Simulation summary

crystal, symmetry, system, theory, remark, me* [mₑ], lab value
NaNCO, R3m, P = 2.5 GPa, DFT (LDA), -, 0.59, -
CaAl2Si2-type BaMg2As2, P-3m1, -, PBE+D3(BJ), -, 0.36, -
TiSi₂C₃, I4̄m2, "under biaxial strain of +3% in the (001) plane, other dimensions fixed", GLLB-SC, doubtful, 2.09, -
Na₂O, Fm3̄m, P = 5 GPa, PBE+D3, -, 0.35, -
rock salt SrS, -, -, DFT-r2SCAN, doubtful: the differences between the cells may be largely numerical noise or rounding, 0.40, -
Al₃PAs₂, I4̄m2, -, DFT (LDA), doubtful, 0.31, -
HfSiC₂, R3m, [0001] axis strained uniaxially by +2%, PBE+SOC, -, 0.62, -
BN, F4̄3m, -3% (110) biaxial strain, DFT-PBEsol, -, 0.38, -
zinc blende ZnSe, F4̄3m, [001] axis strained uniaxially by -2%, DFT (LDA), -, 0.08, "unstrained ZnSe (F-43m): electron mass = 0.16 m_e (298 K, density-of-states)"
perovskite KMgF₃, -, P = 3 GPa, PW91, -, 0.52, -
Ga2S3, R-3c, -, rSCAN, -, 0.10, -
zinc-blende BP, F-43m, "+2.4% uniaxial strain along [001], other dimensions held", DFT (LDA), -, 0.31, "unstrained BP (zincblende, F-43m): electron mass = 0.67 m_e (300 K)"